Simulation summary

When a free-standing 2D crystal of At (#64) (3 layers) is calculated with PET-MAD-S 1.6+D3(BJ) (machine-learned potential), the cleaving energy is 0.27 J m⁻².

When a (100) slab of Pt$_{2}$HfScSr (#119) (9.1 Å film) is calculated with optB86b-vdW (remark: doubtful: it includes the strain energy of another functional's geometry), the specific surface energy is 1.47 J m⁻².